Relaxed structures from a DFT study of Au on Pt's site at the 1/2⟨110⟩ 60° dislocation in Pt (Fm-3m)

They can include metastable forms and reference structures, such as a clean host or a free molecule. Learned potentials proposed many of the starting structures, and made any amorphous part.

The defect in the dipole's cell (AuPt629), relaxed in PBEsol with the first 417 atoms held:
630
Lattice="42.2779 0 -0.6929 1.1936 27.1104 0.6847 0 0 8.3149" pbc="T T T"
Pt 19.886 1.14 -0.294
Pt 40.86 10.074 -0.264
Pt 42.398 12.442 -0.335
Pt 14.929 1.365 -0.198
Pt 28.166 5.28 -0.194
Pt 23.306 5.441 -0.23
Pt 25.012 7.633 -0.173
Pt 39.349 7.726 -0.17
Pt 36.134 9.88 -0.16
Pt 41.211 3.319 -0.053
Pt 37.839 5.403 -0.083
Pt 29.799 7.508 -0.136
Pt 34.577 7.553 -0.115
Pt 31.403 9.778 -0.118
Pt 26.667 9.852 -0.117
Pt 23.578 12.271 -0.046
Pt 20.491 14.74 0.061
Pt 22.11 16.962 0.119
Pt 6.497 8.136 0.16
Pt 19.104 19.406 0.208
Pt 20.867 21.591 0.25
Pt 3.283 10.302 0.276
Pt 22.611 23.738 0.27
Pt 1.832 7.935 0.397
Pt 19.376 26.111 0.375
Pt 3.902 3.552 0.641
Pt 0.425 5.613 0.55
Pt 2.385 1.282 0.67
Pt 5.384 5.79 0.67
Pt 7.409 1.505 0.841
Pt 22.359 1.022 1.047
Pt 17.409 1.259 1.143
Pt 24.053 3.176 1.091
Pt 12.444 1.446 1.191
Pt 19.124 3.394 1.151
Pt 9.064 3.68 1.159
Pt 30.59 5.237 1.244
Pt 25.738 5.352 1.16
Pt 20.866 5.542 1.173
Pt 15.929 5.752 1.247
Pt 27.405 7.556 1.227
Pt 22.625 7.728 1.214
Pt 41.734 7.829 1.162
Pt 38.498 9.97 1.181
Pt 14.135 3.605 1.255
Pt 35.419 5.313 1.308
Pt 40.266 5.507 1.277
Pt 10.762 5.854 1.346
Pt 32.19 7.507 1.269
Pt 36.963 7.631 1.253
Pt 17.899 7.949 1.26
Pt 13.284 8.148 1.343
Pt 29.034 9.793 1.27
Pt 33.769 9.811 1.255
Pt 24.306 9.941 1.27
Pt 19.616 10.17 1.302
Pt 25.925 12.167 1.324
Pt 42.171 1.156 1.377
Pt 8.763 8.133 1.436
Pt 14.958 10.408 1.369
Pt 21.236 12.392 1.36
Pt 16.558 12.638 1.411
Pt 22.828 14.614 1.423
Pt 2.049 26.11 1.411
Pt 7.009 26.345 1.436
Pt 10.299 10.499 1.458
Pt 11.866 12.784 1.473
Pt 18.149 14.861 1.467
Pt 13.451 15.044 1.499
Pt 8.742 15.061 1.545
Pt 19.773 17.083 1.526
Pt 15.062 17.283 1.539
Pt 10.327 17.362 1.539
Pt 7.154 19.589 1.536
Pt 3.893 21.74 1.505
Pt 8.726 21.892 1.52
Pt 5.439 24.047 1.453
Pt 5.625 10.413 1.583
Pt 7.17 12.741 1.56
Pt 4.032 14.919 1.631
Pt 5.595 17.263 1.58
Pt 21.477 19.298 1.577
Pt 2.381 19.417 1.591
Pt 16.719 19.502 1.596
Pt 11.931 19.631 1.558
Pt 13.566 21.857 1.617
Pt 10.327 24.161 1.561
Pt 4.186 8.041 1.68
Pt 0.937 10.184 1.742
Pt 2.468 12.557 1.679
Pt 18.426 21.693 1.653
Pt 20.14 23.853 1.695
Pt 15.229 24.049 1.711
Pt 21.849 25.993 1.715
Pt 11.971 26.372 1.709
Pt 16.908 26.219 1.792
Pt 2.878 5.714 1.933
Pt 1.406 3.435 2.005
Pt 4.893 1.414 2.082
Pt 6.46 3.672 2.175
Pt 42.398 12.442 2.437
Pt 19.886 1.14 2.478
Pt 9.943 1.492 2.474
Pt 21.594 3.28 2.498
Pt 23.306 5.441 2.541
Pt 40.859 10.074 2.507
Pt 14.929 1.365 2.573
Pt 16.637 3.508 2.587
Pt 28.166 5.28 2.577
Pt 18.411 5.65 2.59
Pt 8.079 5.824 2.644
Pt 29.799 7.508 2.636
Pt 25.012 7.633 2.599
Pt 39.349 7.726 2.602
Pt 20.252 7.835 2.617
Pt 36.134 9.88 2.612
Pt 41.211 3.319 2.719
Pt 11.615 3.668 2.662
Pt 37.839 5.403 2.688
Pt 13.394 5.828 2.683
Pt 34.577 7.553 2.657
Pt 15.576 8.061 2.684
Pt 31.403 9.778 2.654
Pt 26.667 9.852 2.654
Pt 21.955 10.049 2.667
Pt 17.285 10.295 2.717
Pt 23.578 12.271 2.726
Pt 11.017 8.177 2.773
Pt 12.629 10.482 2.798
Pt 18.898 12.518 2.77
Pt 14.214 12.732 2.826
Pt 20.491 14.74 2.833
Pt 2.986 23.939 2.84
Pt 4.534 26.236 2.789
Pt 6.497 8.136 2.932
Pt 7.97 10.47 2.898
Pt 9.519 12.784 2.899
Pt 15.803 14.967 2.87
Pt 11.096 15.078 2.904
Pt 22.11 16.962 2.891
Pt 17.423 17.193 2.923
Pt 7.96 17.331 2.938
Pt 12.695 17.344 2.923
Pt 4.767 19.512 2.939
Pt 9.541 19.634 2.925
Pt 6.312 21.83 2.886
Pt 11.142 21.902 2.95
Pt 7.883 24.131 2.87
Pt 9.486 26.403 2.935
Pt 3.283 10.302 3.048
Pt 4.817 12.664 3.001
Pt 6.387 15.004 2.968
Pt 3.231 17.173 3.01
Pt 19.104 19.406 2.98
Pt 14.325 19.58 2.967
Pt 20.867 21.591 3.021
Pt 15.994 21.783 3.035
Pt 22.611 23.738 3.042
Pt 12.779 24.121 3.044
Pt 1.679 14.814 3.077
Pt 17.681 23.958 3.103
Pt 19.376 26.111 3.147
Pt 1.832 7.935 3.169
Pt 14.443 26.308 3.173
Pt 0.425 5.613 3.322
Pt 2.385 1.282 3.441
Pt 3.902 3.552 3.412
Pt 5.385 5.79 3.442
Pt 7.409 1.505 3.613
Pt 22.359 1.022 3.818
Pt 17.409 1.259 3.915
Pt 24.053 3.176 3.863
Pt 19.124 3.394 3.923
Pt 9.064 3.68 3.931
Pt 25.738 5.352 3.931
Pt 20.866 5.543 3.944
Pt 41.734 7.829 3.933
Pt 12.444 1.446 3.963
Pt 14.135 3.605 4.027
Pt 30.59 5.237 4.016
Pt 40.266 5.507 4.048
Pt 15.929 5.752 4.018
Pt 32.19 7.507 4.04
Pt 27.405 7.556 3.998
Pt 36.963 7.631 4.025
Pt 22.625 7.728 3.986
Pt 17.9 7.949 4.032
Pt 29.034 9.793 4.042
Pt 33.769 9.811 4.026
Pt 24.306 9.941 4.042
Pt 38.498 9.97 3.953
Pt 42.171 1.156 4.149
Pt 35.419 5.313 4.079
Pt 10.763 5.854 4.118
Pt 13.284 8.148 4.114
Pt 19.616 10.17 4.074
Pt 14.958 10.408 4.14
Pt 25.925 12.167 4.095
Pt 21.236 12.392 4.132
Pt 8.763 8.133 4.208
Pt 10.299 10.499 4.23
Pt 16.558 12.638 4.183
Pt 11.866 12.784 4.245
Pt 22.828 14.614 4.195
Pt 18.149 14.861 4.239
Pt 5.439 24.047 4.225
Pt 2.049 26.11 4.182
Pt 7.009 26.345 4.208
Pt 7.17 12.741 4.331
Pt 13.451 15.044 4.271
Pt 8.742 15.061 4.316
Pt 19.773 17.083 4.298
Pt 15.062 17.283 4.311
Pt 10.327 17.362 4.311
Pt 21.477 19.298 4.349
Pt 7.153 19.589 4.308
Pt 11.931 19.631 4.33
Pt 3.893 21.74 4.277
Pt 8.726 21.892 4.292
Pt 10.327 24.161 4.332
Pt 5.625 10.413 4.355
Pt 2.468 12.557 4.45
Pt 4.032 14.919 4.403
Pt 5.595 17.263 4.352
Pt 2.381 19.417 4.362
Pt 16.719 19.502 4.367
Pt 18.426 21.693 4.425
Pt 13.566 21.857 4.389
Pt 4.186 8.041 4.452
Pt 0.937 10.184 4.514
Pt 20.14 23.853 4.467
Pt 15.229 24.049 4.482
Pt 21.849 25.992 4.487
Pt 11.971 26.372 4.48
Pt 16.908 26.219 4.564
Pt 2.878 5.714 4.705
Pt 1.406 3.435 4.777
Pt 4.894 1.414 4.854
Pt 6.46 3.672 4.947
Pt 19.886 1.14 5.25
Pt 9.943 1.492 5.246
Pt 42.398 12.442 5.208
Pt 14.929 1.365 5.345
Pt 21.594 3.28 5.27
Pt 28.166 5.28 5.349
Pt 23.306 5.441 5.313
Pt 40.859 10.074 5.279
Pt 16.638 3.508 5.359
Pt 11.615 3.668 5.433
Pt 18.412 5.65 5.362
Pt 8.079 5.824 5.416
Pt 29.799 7.508 5.408
Pt 25.012 7.633 5.37
Pt 34.577 7.553 5.428
Pt 39.349 7.726 5.373
Pt 20.252 7.835 5.389
Pt 31.403 9.778 5.425
Pt 26.667 9.852 5.426
Pt 36.134 9.88 5.384
Pt 21.955 10.049 5.439
Pt 41.211 3.319 5.491
Pt 37.839 5.403 5.46
Pt 13.394 5.828 5.455
Pt 15.576 8.061 5.456
Pt 11.017 8.177 5.545
Pt 17.285 10.295 5.489
Pt 23.578 12.271 5.498
Pt 18.898 12.518 5.542
Pt 12.629 10.482 5.569
Pt 14.214 12.732 5.597
Pt 20.491 14.74 5.604
Pt 15.803 14.967 5.641
Pt 2.986 23.939 5.612
Pt 7.883 24.131 5.642
Pt 4.534 26.236 5.56
Pt 6.497 8.136 5.703
Pt 7.97 10.47 5.67
Pt 9.519 12.784 5.67
Pt 6.387 15.004 5.739
Pt 11.096 15.078 5.675
Pt 22.11 16.962 5.663
Pt 17.423 17.193 5.695
Pt 7.96 17.331 5.71
Pt 12.695 17.344 5.695
Pt 4.767 19.512 5.711
Pt 9.541 19.634 5.697
Pt 14.325 19.58 5.739
Pt 6.312 21.83 5.658
Pt 11.142 21.902 5.722
Pt 9.486 26.403 5.706
Pt 3.283 10.302 5.819
Pt 4.817 12.664 5.772
Pt 1.679 14.814 5.848
Pt 3.231 17.173 5.782
Pt 19.104 19.406 5.751
Pt 20.867 21.591 5.793
Pt 15.994 21.783 5.807
Pt 22.61 23.738 5.813
Pt 12.779 24.121 5.815
Pt 1.832 7.935 5.94
Pt 17.68 23.958 5.875
Pt 19.376 26.111 5.919
Pt 14.443 26.308 5.944
Pt 0.425 5.613 6.093
Pt 2.385 1.282 6.213
Pt 3.902 3.552 6.184
Pt 5.385 5.79 6.213
Pt 7.409 1.505 6.384
Pt 22.359 1.022 6.59
Pt 24.053 3.176 6.634
Pt 17.409 1.259 6.687
Pt 12.444 1.446 6.735
Pt 19.124 3.394 6.695
Pt 9.064 3.68 6.702
Pt 25.738 5.352 6.703
Pt 20.866 5.543 6.716
Pt 41.734 7.829 6.705
Pt 38.498 9.97 6.725
Pt 14.135 3.605 6.798
Pt 30.59 5.237 6.788
Pt 40.266 5.507 6.82
Pt 15.929 5.752 6.79
Pt 32.19 7.507 6.812
Pt 27.405 7.556 6.77
Pt 36.963 7.631 6.797
Pt 22.625 7.728 6.758
Pt 17.9 7.949 6.803
Pt 29.034 9.793 6.814
Pt 33.769 9.811 6.798
Pt 24.306 9.941 6.814
Pt 19.616 10.17 6.846
Pt 42.171 1.156 6.921
Pt 35.419 5.313 6.851
Pt 10.762 5.854 6.889
Pt 13.284 8.148 6.886
Pt 14.958 10.408 6.912
Pt 25.925 12.167 6.867
Pt 21.236 12.392 6.904
Pt 8.763 8.133 6.98
Pt 10.299 10.499 7.002
Pt 16.558 12.638 6.954
Pt 11.866 12.784 7.017
Pt 22.828 14.614 6.966
Pt 18.149 14.861 7.011
Pt 13.451 15.044 7.042
Pt 3.893 21.74 7.048
Pt 5.439 24.047 6.996
Pt 2.049 26.11 6.954
Pt 7.009 26.345 6.979
Pt 5.625 10.413 7.126
Pt 7.17 12.741 7.103
Pt 8.742 15.061 7.088
Pt 19.773 17.083 7.07
Pt 5.595 17.263 7.123
Pt 15.062 17.283 7.083
Pt 10.327 17.362 7.083
Pt 21.477 19.298 7.12
Pt 2.381 19.417 7.134
Pt 16.719 19.502 7.139
Pt 7.153 19.589 7.08
Pt 11.931 19.631 7.101
Pt 8.726 21.892 7.063
Pt 10.327 24.161 7.104
Pt 4.186 8.041 7.224
Pt 2.468 12.557 7.222
Pt 4.032 14.919 7.174
Pt 18.426 21.693 7.196
Pt 13.566 21.857 7.16
Pt 20.14 23.853 7.239
Pt 0.937 10.184 7.286
Pt 15.229 24.049 7.254
Pt 21.849 25.992 7.259
Pt 16.908 26.219 7.336
Pt 11.971 26.372 7.252
Pt 1.406 3.435 7.549
Pt 2.878 5.714 7.477
Pt 4.893 1.414 7.625
Pt 6.46 3.672 7.718
Pt 9.943 1.492 8.018
Pt 21.594 3.28 8.042
Pt 16.637 3.508 8.131
Pt 18.411 5.65 8.134
Pt 11.615 3.668 8.205
Pt 8.079 5.824 8.187
Pt 13.393 5.828 8.227
Pt 20.252 7.835 8.16
Pt 15.576 8.061 8.227
Pt 21.955 10.049 8.211
Pt 11.017 8.177 8.317
Pt 17.285 10.295 8.261
Pt 12.629 10.482 8.341
Pt 18.898 12.518 8.314
Pt 4.533 26.236 8.332
Pt 7.97 10.47 8.442
Pt 14.214 12.732 8.369
Pt 9.519 12.784 8.442
Pt 15.803 14.967 8.413
Pt 11.096 15.078 8.447
Pt 6.312 21.83 8.429
Pt 2.986 23.939 8.384
Pt 7.883 24.131 8.414
Pt 4.817 12.664 8.544
Pt 6.387 15.004 8.511
Pt 17.423 17.193 8.467
Pt 7.96 17.331 8.482
Pt 12.695 17.344 8.467
Pt 4.767 19.512 8.483
Pt 9.541 19.634 8.468
Pt 14.325 19.58 8.511
Pt 11.142 21.902 8.493
Pt 9.485 26.403 8.478
Pt 1.679 14.814 8.62
Pt 3.231 17.173 8.554
Pt 15.994 21.783 8.578
Pt 17.68 23.958 8.647
Pt 12.779 24.121 8.587
Pt 14.443 26.308 8.716
Pt 24.823 0.919 -0.369
Pt 29.76 0.774 -0.283
Pt 26.503 3.091 -0.287
Pt 39.262 14.589 -0.26
Pt 37.698 12.224 -0.211
Pt 31.409 2.978 -0.131
Pt 33.006 5.249 -0.096
Pt 28.276 12.094 -0.077
Pt 32.985 12.077 -0.123
Pt 29.86 14.353 -0.052
Pt 34.559 14.393 -0.141
Pt 34.722 0.794 0
Pt 39.684 1.034 0.014
Pt 36.292 3.096 -0.026
Pt 25.169 14.496 0.011
Pt 31.43 16.631 -0.039
Pt 32.971 18.974 -0.013
Pt 26.771 16.728 0.053
Pt 28.452 18.99 0.078
Pt 30.901 21.286 0.091
Pt 23.83 19.181 0.161
Pt 25.794 21.381 0.174
Pt 27.592 23.537 0.17
Pt 29.284 25.701 0.233
Pt 32.648 23.473 0.274
Pt 24.323 25.877 0.279
Pt 34.323 25.629 0.606
Pt 36.345 21.351 0.792
Pt 37.829 23.589 0.799
Pt 42.8 23.826 0.783
Pt 39.347 25.862 0.761
Pt 41.308 21.533 0.875
Pt 27.285 0.836 1.022
Pt 39.9 19.212 1.025
Pt 40.05 12.33 1.114
Pt 41.609 14.703 1.061
Pt 38.447 16.847 1.141
Pt 28.955 3.019 1.154
Pt 35.342 12.136 1.225
Pt 36.914 14.477 1.19
Pt 32.249 0.736 1.275
Pt 33.85 3.009 1.331
Pt 30.63 12.06 1.29
Pt 32.208 14.349 1.295
Pt 33.765 16.654 1.293
Pt 35.233 19.003 1.251
Pt 37.195 0.904 1.412
Pt 38.745 3.203 1.355
Pt 27.513 14.405 1.368
Pt 29.1 16.656 1.396
Pt 30.718 18.96 1.42
Pt 24.442 16.838 1.476
Pt 26.155 19.071 1.509
Pt 28.307 21.309 1.517
Pt 30.103 23.48 1.538
Pt 33.618 21.312 1.552
Pt 23.318 21.481 1.603
Pt 25.092 23.628 1.607
Pt 26.799 25.776 1.622
Pt 0.87 17.07 1.684
Pt 31.778 25.664 1.73
Pt 35.257 23.456 2.054
Pt 36.83 25.722 2.128
Pt 41.837 25.988 2.126
Pt 40.323 23.709 2.195
Pt 42.276 19.315 2.338
Pt 38.854 21.431 2.273
Pt 24.823 0.919 2.403
Pt 40.794 16.961 2.448
Pt 29.757 0.776 2.49
Pt 26.503 3.09 2.484
Pt 39.263 14.588 2.51
Pt 37.541 19.108 2.511
Pt 31.409 2.979 2.642
Pt 32.985 12.077 2.649
Pt 37.698 12.225 2.56
Pt 34.56 14.394 2.632
Pt 36.109 16.729 2.604
Pt 36.292 3.094 2.745
Pt 33.006 5.249 2.676
Pt 28.277 12.093 2.694
Pt 29.86 14.354 2.72
Pt 31.432 16.637 2.733
Pt 32.973 18.993 2.749
Pt 34.721 0.791 2.771
Pt 39.68 1.032 2.785
Pt 25.169 14.496 2.782
Pt 26.77 16.728 2.825
Pt 28.449 18.988 2.851
Pt 23.829 19.181 2.933
Pt 30.943 21.289 2.853
Pt 25.791 21.381 2.947
Pt 1.465 21.638 2.918
Pt 27.587 23.537 2.942
Pt 32.647 23.466 3.037
Pt 29.277 25.702 3.004
Pt 24.323 25.876 3.051
Pt 34.316 25.626 3.379
Pt 39.339 25.858 3.531
Pt 36.342 21.348 3.564
Pt 41.31 21.533 3.646
Pt 37.82 23.585 3.57
Pt 42.8 23.827 3.554
Pt 27.285 0.836 3.795
Pt 41.608 14.703 3.833
Pt 39.901 19.208 3.794
Pt 28.954 3.021 3.925
Pt 40.05 12.33 3.886
Pt 38.449 16.843 3.911
Pt 32.25 0.734 4.048
Pt 35.342 12.136 3.996
Pt 36.914 14.476 3.96
Pt 35.235 19 4.03
Pt 33.85 3.008 4.103
Pt 38.745 3.203 4.126
Pt 30.63 12.06 4.062
Pt 27.513 14.404 4.139
Pt 32.208 14.351 4.065
Pt 33.764 16.657 4.061
Pt 37.195 0.904 4.183
Pt 29.1 16.656 4.167
Pt 24.442 16.838 4.248
Pt 30.719 18.961 4.191
Pt 26.155 19.072 4.281
Pt 28.309 21.31 4.281
Pt 33.606 21.305 4.29
Pt 30.101 23.482 4.304
Pt 23.319 21.481 4.375
Pt 25.092 23.628 4.38
Pt 26.799 25.776 4.394
Pt 0.87 17.07 4.456
Pt 31.773 25.669 4.492
Pt 35.25 23.442 4.834
Pt 36.829 25.718 4.899
Pt 41.838 25.989 4.896
Pt 38.871 21.429 5.037
Pt 40.327 23.712 4.965
Pt 42.276 19.316 5.11
Pt 24.823 0.919 5.174
Pt 40.793 16.961 5.22
Pt 29.759 0.775 5.264
Pt 26.503 3.091 5.256
Pt 37.698 12.223 5.332
Pt 39.262 14.587 5.283
Pt 37.55 19.098 5.278
Pt 31.409 2.979 5.413
Pt 33.006 5.249 5.447
Pt 32.986 12.077 5.42
Pt 34.559 14.392 5.404
Pt 36.109 16.716 5.373
Pt 34.722 0.792 5.542
Pt 36.291 3.095 5.516
Pt 28.276 12.093 5.466
Pt 29.86 14.354 5.492
Pt 31.429 16.634 5.506
Pt 32.976 18.979 5.515
Pt 39.685 1.035 5.556
Pt 25.169 14.497 5.554
Pt 26.771 16.729 5.596
Pt 28.452 18.991 5.624
Pt 30.902 21.288 5.621
Pt 23.83 19.181 5.705
Pt 25.796 21.382 5.72
Pt 1.467 21.638 5.689
Pt 27.592 23.537 5.713
Pt 32.632 23.48 5.8
Pt 29.282 25.702 5.777
Pt 24.323 25.877 5.823
Pt 34.324 25.623 6.151
Pt 36.396 21.335 6.339
Pt 37.834 23.592 6.338
Pt 42.802 23.827 6.326
Pt 39.349 25.864 6.301
Pt 41.313 21.534 6.419
Pt 27.286 0.835 6.567
Pt 41.608 14.703 6.604
Pt 39.9 19.211 6.568
Pt 28.954 3.021 6.697
Pt 40.05 12.33 6.658
Pt 36.914 14.474 6.733
Pt 38.447 16.843 6.685
Pt 32.251 0.733 6.818
Pt 30.63 12.059 6.833
Pt 35.342 12.135 6.768
Pt 32.208 14.35 6.837
Pt 33.762 16.659 6.834
Pt 35.248 18.981 6.792
Pt 33.85 3.009 6.874
Pt 38.745 3.203 6.898
Pt 27.513 14.405 6.911
Pt 29.1 16.658 6.939
Pt 37.201 0.909 6.955
Pt 24.443 16.838 7.019
Pt 30.728 18.966 6.961
Pt 26.156 19.071 7.052
Pt 28.317 21.311 7.056
Au 33.633 21.308 7.077
Pt 23.319 21.482 7.146
Pt 30.109 23.481 7.08
Pt 0.87 17.07 7.227
Pt 25.094 23.628 7.15
Pt 26.801 25.776 7.166
Pt 31.785 25.656 7.271
Pt 35.295 23.472 7.6
Pt 40.328 23.712 7.737
Pt 36.852 25.737 7.67
Pt 41.841 25.989 7.669
Pt 38.865 21.433 7.818
Pt 42.276 19.316 7.882
Pt 40.793 16.962 7.991
Pt 37.545 19.108 8.056
Pt 36.108 16.721 8.15
Pt 1.467 21.638 8.461
